First-principles data

1. amorphous gallium zinc oxide with an atomic Ga:Zn ratio of 5:1, O atom (bonded to 3 Ga; 3.31 Å from the defect) at an O vacancy (charge +2; the missing O was bonded to 3 Ga; nearest metals Ga at 1.8 Å, Ga at 2.0 Å, Ga at 2.4 Å, Ga at 3.2 Å and Ga at 3.2 Å): LAK on r2SCAN geometries (remark: such values missed their lab check; a learned potential made the glass) C_Q(¹⁷O) 4.85 MHz
2. rocksalt-structured GaN with 25% of its cation sites taken by Mg and 25% by Sn, relaxed lattice parameters and positions (zero stress), one Ga24Mg12Sn12N48 SQS, no configurational averaging: PBEsol (remark: the same calculation in r2SCAN+rVV10 missed its lab check) ΔE relative to wurtzite 379.6 meV per formula unit
3. diamond cubic Si (space group Fd-3m, cubic), N-S pair (N_i–S_Si), most stable configuration of each charge state: DD-r2SCAN E(0/+) - E_VBM 1.01 eV, pressure coefficient of ε(+1/0) − EV -5 meV/GPa, pressure derivative of the (+1/0) level depth below the conduction-band minimum -12 meV/GPa
4. Ta4N5 (space group I4/m), dissolved Ca, rich limits set by the pure elements or spontaneous vacancies, ignoring other compounds: optB86b-vdW on r2SCAN geometries (remark: not checked against measurements) equilibrium activation energy for diffusion by the interstitial mechanism, relative to its most stable site (Ta-rich limit) 5.40 eV, equilibrium activation energy for diffusion by the interstitial mechanism, relative to its most stable site (N-rich limit) 7.23 eV
5. hafnium boride HfB2 (space group P6/mmm, hexagonal), Nb on the Hf site (Nb_Hf), chemical-potential range limited by precipitation of the pure elements or by vacancies forming spontaneously, without other compounds as competing phases: optB86b-vdW on r2SCAN geometries (remark: not checked against measurements; may not be converged with the cell's size) solution energy of Nb under Hf-rich conditions, relative to bulk Nb 0.85 eV, solution energy of Nb under B-rich conditions, relative to bulk Nb -2.27 eV
6. Ru(acac)2(CO)2* → Ru(acac)(CO)2* + acac* on Ru(10-15) with 5.9 CO nm⁻² preadsorbed, 1.69 nm² cell, acac: acetylacetonate: harmonic transition-state theory on r2SCAN+rVV10//rev-vdW-DF2 (remark: the same calculation in rev-vdW-DF2 missed its lab check on clean surfaces' barriers; DFT didn't follow the whole path; may be too fast, as any rise to the separated fragments isn't counted) log10 of the forward rate constant in s⁻¹ at 200 °C -0.8, log10 of the forward rate constant in s⁻¹ at 300 °C 2.0, log10 of the forward rate constant in s⁻¹ at 400 °C 3.9
7. aqueous cleavage of the Si-N bond of SiCl(OH)2-NHSiH3 (a cluster model of nitride with leftover Cl) by OH⁻ with N(CH3)4⁺, extra explicit H2O: 3, etchant: 1 mol/L, preassociated, mechanism: associative, path: alternative to lowest found: ωB97M-V/SMD//B3LYP-D4 (remark: this method missed its lab check; ωB97M-V's Si-N barriers are far below those from measured etch rates) Gibbs free energy of activation ΔG‡ at 25 °C for the greatest climb from the reactants or any previously reached minimum 74.7 kJ/mol
8. CH3C(CH3)NCHCH(ads) → CH3CCH3(ads) + CHCHN(ads) on NiAl(100) with Al termination: r2SCAN+rVV10//rev-vdW-DF2 (remark: the same calculation in rev-vdW-DF2 missed its lab check) forward activation barrier from the adsorbed reactant 0.84 eV
9. Si_Hf near the a-HfO2/a-In3GaZn2O8 interface, within a-HfO2, 2.5 Å beyond interface 1, first shell of 8 O: r2SCAN (remark: one site in one model; shallow levels aren't counted) most stable defect charge state with the Fermi energy at the amorphous In3GaZn2O8 valence-band edge 2 e, stable charge state at the CBM of amorphous In3GaZn2O8 0.00 e
10. Cl on O's site in amorphous In-Zn oxide (In:Zn = 5:1), mean over sites: DD-PBE0 + transition-state theory with r2SCAN prefactors (remark: a learned potential made the glass; not checked against measurements; a lower hop is often missed; one hop doesn't show how mobile it is) log10 of the Cl jump frequency per second via the lowest-barrier path, q = +1, at 100 °C -13.9, log10 of the Cl jump frequency per second via the lowest-barrier path, q = +1, at 250 °C -6.1, log10 of the Cl jump frequency per second via the lowest-barrier path, q = +1, at 400 °C -1.9
11. zincblende BP, Ce on the B site (Ce_B), chemical potentials referenced to the elemental phases: HSE06 (remark: a hybrid suits this metal reservoir poorly; not checked against measurements) E_form at the VBM (q = 0) 5.66 eV
12. nickel silicide Ni2Si (space group Pnma, orthorhombic), isolated 0.92 nm thick (010) slab, thickness of 5 atomic planes: RPBE on rescaled r2SCAN geometries (remark: not checked against measurements) excess energy with respect to bulk at 0 K 0.263 eV per atom, effective surface energy γ_eff at 0 K (excess energy per nominal area) 1.76 J m-2
13. the product complex of the gas-phase abstraction Ru(EtCp)(dmpd) + F → Ru(cyclo[C(CHCH3)CHCHCHCH])(dmpd) + HF, doublet; dmpd: 2,4-dimethylpentadienyl: ωB97X-D3(BJ) entropy change from the isolated reactants at 298 K and 1 bar -103.9 J/(mol K), sum of Hirshfeld atomic charges Σq over the fragment from reactant 1 0.25 e, net spin population on the first reactant fragment 1.00
14. amorphous indium gallium oxide with an atomic In:Ga ratio of 1:5, Ga atom (bonded to 4 O; 3.55 Å from the defect) at an O vacancy holding two H (charge +2; as one H on metal and a hydroxyl; the missing O was bonded to 1 In and 2 Ga; nearest metals Ga at 1.8 Å, Ga at 1.9 Å, In at 2.3 Å, Ga at 3.1 Å and Ga at 3.3 Å): r2SCAN (remark: such values missed their lab check; a learned potential made the glass) ⁷¹Ga quadrupole coupling C_Q (eQV_zz/h) -25.7 MHz, asymmetry ηQ of the quadrupole coupling tensor 0.65
15. anatase (TiO2), Co on the Ti site (Co_Ti), charge -2, spin 3/2, about C2 symmetry, nucleus: Co with 6 O at 2.02 to 2.13 Å, part of the defect and with the most spin: r2SCAN on HSE06 geometries integrated spin magnetization in the atom's Voronoi volume 2.667 electrons
16. amorphous indium zinc oxide with an atomic In:Zn ratio of 1:1, O atom (bonded to 2 In and 2 Zn; 1.84 Å from the defect) at interstitial H (charge +1; as a hydroxyl; nearest metals In at 2.4 Å, Zn at 2.4 Å, In at 2.7 Å, Zn at 2.7 Å and In at 2.7 Å): r2SCAN (remark: such values missed their lab check; a learned potential made the glass) C_Q(¹⁷O) -2.57 MHz, asymmetry ηQ of the quadrupole coupling tensor 0.70